First-principles data

According to r²SCAN, the (11-20) surface of Ba2AuP (space group R-3m) (18.5 Å film) has a conduction band minimum below the vacuum level of 2.63 eV.